The recoil ejection of I from the surface of initially bare Cu(111), then modified (added I: 4.6 per nm²) (kick along the outward normal to the I atom, which has 3 I-Cu bonds to the surface and is outermost, 0.66 nm² cell at 0 K) was studied in r2SCAN, where its mean length of its I-Cu bonds to the surface (before the kick) equals 2.66 Å, its Bader charge of the kicked I (before the kick) equals -0.29 e and its mean Bader charge of the Cu bonded to it (before the kick) equals 0.07 e.